First-principles data

Ga1 Hf1 Ni1 [P-62m], (10-10) facet, t_film = 17.6 Å | optB88-vdW | density of states N(E) averaged over approximately EF ± 0.2 eV: 0.508 states/eV per atom
Mg4PdAl [I422] | MS-B86bl | volume per atom: 20.0 Å^3/atom
wolframite-type gallium orthotantalate, Te_Ga center, 1 out of 4 | r²SCAN | cell length a: 4.683 angstrom | unit-cell parameter b: 5.638 angstrom | lattice parameter c: 5.099 angstrom | average distance from the dopant site to its 6 nearest neighbors: 2.133 angstrom | ΔV/V (per-atom volumes): 5.831 %
PbTi2O5 [Pmmn], (100) surface, 9.3 Å film | GGA-PBEsol | ionization potential: 5.47 eV
yttrium sesquiselenide [R-3c], (0001) facet, t_film = 9.6 Å | GGA-PBEsol | CBM depth below vacuum: 4.63 eV
C2 Ga2 Mo3 V1 [P3m1], (11-20) facet, t_film = 7.5 Å | HSE | calculated energy gap: 0.00 eV
ordered PtSe1.4Te0.6 [Cm] | r²SCAN | density of states N(E) averaged over approximately EF ± 0.4 eV: 0.293 states/eV per atom
Au1 Ba1 Cu1 [P-6m2], neutral Vac_Au center, supercell of 24 atoms | GGA-PBEsol (remark: doubtful) | density of states N(E) averaged over approximately EF ± 0.4 eV: 0.445 states/eV per atom
potassium pentavanadate [P31m], P_O center (site 1 of 4), 1 out of 28 | r²SCAN+D3(BJ) | total spin magnetic moment of the cell: 1 Bohr magnetons | highest spin moment of any atom: 0.485 Bohr magnetons
Mo1 Nb3 W4 [P4mm], (110) facet, t_film = 4.5 Å | HSEsol | calculated energy gap: 0.00 eV
Ag1 Ca2 Pd2 [Immm], (100) facet, t_film = 8.9 Å | OFR2 | electron work function: 3.27 eV
Bi1 In3 Te4 [I4/mmm], (100) facet, t_film = 15.6 Å | GGA-PBEsol | density of states N(E) averaged over approximately EF ± 0.2 eV: 0.541 states/eV per atom
C14 Laves phase ScTc2 [P63/mmc], neutral Tc vacancy (6-fold site), 36-atom cell | vdW-DF3-opt1 | density of states N(E) averaged over approximately EF ± 0.4 eV: 0.979 states/eV per atom
Rh1 Ru5 [R32], neutral Vac_Rh center, ruthenium-rich, 24 atoms/cell | PET-OMAD-S (machine-learned potential) | formation enthalpy: 2.89 eV
Na1 S2 Tb1 [R-3m], neutral Vac_Tb center, 28-atom cell, chemical potentials of the pure elements | r²SCAN | formation enthalpy: 9.98 eV
MgRhZn [I4/mmm], (001) surface, 13.6 Å film | DFT-LDA | electron work function: 3.49 eV
Mg2OS [I-42d] | GGA-PBEsol | G_Hill: 25.43 GPa | polycrystalline Young's modulus (Hill): 69.18 GPa | elastic stiffness constant C11: 116.9 GPa | elastic stiffness constant C12: 72.33 GPa | elastic stiffness constant C13: 77.39 GPa | elastic stiffness constant C33: 79.78 GPa
Ir1 La3 O7 [Cmcm], Rh_Ir center, 1 out of 4 | optPBE-vdW | density of states N(E) averaged over approximately EF ± 0.4 eV: 0.384 states/eV per atom | degree of spin polarisation around EF: -41.36 % | total spin magnetic moment of the cell: 7.931 Bohr magnetons | highest spin moment of any atom: 1.203 Bohr magnetons
Ag1 Al3 Ta2 [P63/mmc], neutral Vac_Ag center, 36-atom cell, chemical potentials of the pure elements | GGA-PBEsol | formation enthalpy: 0.86 eV
RhNiCu2 [R-3m], (11-20) surface, 6.4 Å film | r²SCAN | magnetic moment: 0.32 μ_B/atom
dibarium nitride [R-3m], (10-11) facet, t_film = 16.8 Å | r²SCAN | surface energy per unit area: 0.29 J/m2
Pb5Sn3SSe7 [Pm], neutral Pb-on-Se antisite (site 1 of 7), 32-atom cell, from the pure elements | TM (remark: doubtful: it includes the strain energy of another functional's geometry) | formation enthalpy: 2.41 eV
Mg4HfZrTi2O12 [R3] | GGA-PBEsol | volume per atom: 10.7 Å^3/atom
TiNbWAl5 [P4/mmm], Ge substituting for Al (next to 6 Al, 2 Nb, 2 Ti and 2 W), 1 in 20 | r²SCAN+SOC | ΔE_sub: 0.70 eV
W [Pm-3n] | TM (remark: doubtful) | density of states N(E) averaged over approximately EF ± 0.4 eV: 0.382 states/eV per atom
Ca6 F1 N1 Sn2 [Fm-3m] | r²SCAN | calculated energy gap: 0.38 eV
In3AsS2 [Immm], (010) surface, 11.1 Å film | GGA-PBEsol | surface energy per unit area: 0.35 J/m2
Ag1 Cu1 P2 Se2 [Pmc21] | r²SCAN-L (remark: doubtful: it includes the strain energy of another functional's geometry) | formation energy: -0.09 eV/atom
Al2 N5 Sc2 Y1 [C2/m] | SevenNet-0 (machine-learned potential) | volume per atom: 11.1 Å^3/atom
Al2 Cu1 Ni2 Ti1 [Amm2], neutral Cu_Ti center, supercell of 24 atoms | r²SCAN | density of states N(E) averaged over approximately EF ± 0.4 eV: 0.573 states/eV per atom
WN2 [P6422], (11-20) surface, 6.8 Å film | MACE-MPA-0 (machine-learned potential) | surface energy per unit area: 2.21 J/m2
ordered Ba0.5Sr0.5Al [Cmcm], (110) facet, t_film = 8.8 Å | GGA-PBEsol | density of states N(E) averaged over approximately EF ± 0.2 eV: 1.143 states/eV per atom